melt-quenched amorphous C₃₅H₃₄Si₃₁ (mass density 1.958 g cm⁻³) / r2SCAN+rVV10 (remark: a learned potential made the glass) / harmonic heat capacity (100 K) 0.212 J/(g K) / harmonic heat capacity (150 K) 0.395 J/(g K) / harmonic heat capacity (200 K) 0.578 J/(g K) / harmonic heat capacity (250 K) 0.746 J/(g K) / harmonic heat capacity (300 K) 0.892 J/(g K) / harmonic heat capacity (400 K) 1.12 J/(g K)
melt-quenched amorphous Al₂O₃–TiO₂–HfO₂ (29 mol% Al₂O₃, 38.7 mol% TiO₂, 32.3 mol% HfO₂) / r2SCAN+rVV10 (remark: a learned potential made the glass; this method failed its lab check; its conductivities tend to be low) / Allen-Feldman thermal conductivity (100 K) 0.404 W/(m K) / Allen-Feldman thermal conductivity (150 K) 0.621 W/(m K) / Allen-Feldman thermal conductivity (200 K) 0.791 W/(m K) / Allen-Feldman thermal conductivity (250 K) 0.919 W/(m K) / Allen-Feldman thermal conductivity (400 K) 1.14 W/(m K) / Allen-Feldman thermal conductivity (500 K) 1.21 W/(m K)
amorphous Sn50In25Zn25 oxide / r2SCAN+rVV10 (remark: a learned potential made the glass; this method failed its lab check; its conductivities tend to be low) / Allen-Feldman thermal conductivity (100 K) 0.443 W/(m K) / Allen-Feldman thermal conductivity (150 K) 0.581 W/(m K) / Allen-Feldman thermal conductivity (200 K) 0.676 W/(m K) / Allen-Feldman thermal conductivity (250 K) 0.742 W/(m K) / Allen-Feldman thermal conductivity (400 K) 0.845 W/(m K) / Allen-Feldman thermal conductivity (500 K) 0.875 W/(m K)
melt-quenched amorphous Ge₉Se₈₃S₈ (at.%) / r2SCAN+rVV10 (remark: a learned potential made the glass; this method failed its lab check; its conductivities tend to be low) / Allen-Feldman thermal conductivity (100 K) 0.115 W/(m K) / Allen-Feldman thermal conductivity (150 K) 0.120 W/(m K) / Allen-Feldman thermal conductivity (200 K) 0.122 W/(m K) / Allen-Feldman thermal conductivity (250 K) 0.123 W/(m K) / Allen-Feldman thermal conductivity (400 K) 0.125 W/(m K) / Allen-Feldman thermal conductivity (500 K) 0.125 W/(m K)